| formula | space group | method | modulus of elasticity in shear [GPa] | Young's modulus of elasticity [GPa] |
|---|---|---|---|---|
| BaSSe2Si | Pnma | r²SCAN | 21 | 53 |
| Cs2Se15Zr10 | P321 | r²SCAN | 21 | 55 |
| MgFeAl2Cr2O8 | Imm2 | r²SCAN | 85 | 224 |
| Na7SrAl8O15N | P1 | r²SCAN | 46 | 117 |
| Mg6N16Ti9 | R-3m | r²SCAN | 138 | 338 |
| tetragonal Na3SbS4 | P-421c | r²SCAN | 9 | 25 |
| AsF12Li2Sb | R-3 | r2SCAN+rVV10 | 24 | 56 |
| Cs2F5OSb | Cm | r2SCAN+rVV10 | 14 | 36 |
| CaSi2Te6Y | R3 | r2SCAN+rVV10 | 8 | 22 |
| BaLaPd4Ge2Si2 | P4/mmm | r²SCAN | 36 | 94 |
| BaHf6N9 | P-1 | r²SCAN | 57 | 146 |
| ClFMn | Pmmn | r2SCAN+rVV10 | 12 | 31 |
| KNbTe2 | P6_3/mmc | r²SCAN | 30 | 75 |
| Cs2AuH2 | I4/mmm | r2SCAN+rVV10 | 4 | 10 |
| Al2MgN4Pb3SnZr8 | Pm | r²SCAN | 51 | 132 |
| CuLaZn | Pnma | r²SCAN | 15 | 43 |
| Ba6Ga10Al2O23(O2) | C2 | r²SCAN | 35 | 90 |
| CaYO2 | P4/mmm | PBEsol | 93 | 230 |
| AcBi3CsK3S8 | R-3m | r2SCAN+rVV10 | 23 | 58 |
| NaSiTe2 | P-1 | r2SCAN+rVV10 | 12 | 29 |
| Bi30In32OSn2 | Pm | r2SCAN+rVV10 | 15 | 39 |
| I3Y | R-3 | r2SCAN+rVV10 | 7 | 18 |
| ScZr2SnN2 | P63/mmc | r²SCAN | 102 | 256 |
| Cs2HgS4Sn | C2/m | r2SCAN+rVV10 | 5 | 14 |
| W4NiSi8P16 | R3m | r2SCAN+rVV10 | 50 | 125 |
| Mg3N4W | Pmc2_1 | r2SCAN+rVV10 | 65 | 168 |
| Al2Mg2Se5 | R-3m | r2SCAN+rVV10 | 23 | 58 |
| NbS | I4_1md | r²SCAN | 103 | 261 |
| LaN7W2Y2 | Cmc2_1 | r²SCAN | 73 | 187 |
| Au2CuTaTe4 | Pma2 | r2SCAN+rVV10 | 20 | 50 |
| C3Sc4 | I-43d | r²SCAN | 70.3 | 176 |
| C7Hf2Zr6 | P4_332 | r²SCAN | 157 | 375 |